First-principles data

| formula | symmetry | system | method | remark | result |
|---|---|---|---|---|---|
| rhombohedral TbRbSe2 | R-3m, #166 | (0001) slab, terminated by half a layer of Rb over Se | r2SCAN+rVV10 | The ionisation energy lies outside the usual range, so it may be wrong | isotropic surface stress f (tensile positive) 0.0 N/m |
| rhombohedral Zr2CO | R-3m, #166 | (0001) slab, terminated by Zr over C and, on the other side, terminated by O over Zr | r2SCAN | - | average surface energy 1.57 J m⁻²; mean direction-averaged surface stress (tensile positive) -0.1 N/m |
| rhombohedral LaAlO3 | R-3c | Ca on La's site next to a vacancy of La | HSE06 | the host may rearrange around Ca_La–v_La(0) | spin magnetic moment in the 0 charge state 0 μB |
| Bi2S6O21 | P-1 | N on O's site, site 2i at 0.26 0.72 0.44, in the growth that favours it most | r2SCAN with HSE06 band edges | - | ΔEf(q = +1) with the Fermi energy at the VBM 2.39 eV; ΔEf(q = 0) with the Fermi energy at the VBM 3.15 eV; ΔEf(q = -1) with the Fermi energy at the VBM 5.23 eV |
| orthorhombic Ba2Si5N8 | Pmn21, #31 | N-on-Si antisite (N_Si), site 2a at 0 0.95 0.69, in the growth that favours it most | r2SCAN with HSE06 band edges | further charges may be stable | defect formation enthalpy with the Fermi energy at midgap 8.36 eV |
| ilmenite BiAgO3 | - | (01-12) slab, terminated by O over O and Ag | r2SCAN | - | surface relaxation Δz of the outer O atoms (relative to the slab center, outward positive) 0.40 Å |
| tetragonal AgLaOTe | P4/nmm, #129 | O-on-Te antisite (O_Te) | r2SCAN with HSE06 band edges | - | E(0/-2) - E_VBM 0.80 eV; E_CBM - E(0/-2) 1.59 eV; E(-2/-3) - E_VBM 2.20 eV; E_CBM - E(-2/-3) 0.20 eV; E(-3/-4) - E_VBM 2.24 eV; E_CBM - E(-3/-4) 0.15 eV |
| Ag2BeSnS4 | I-4 | (100) surface, ending in S over S | r2SCAN | - | calculated surface electronic gap 1.09 eV |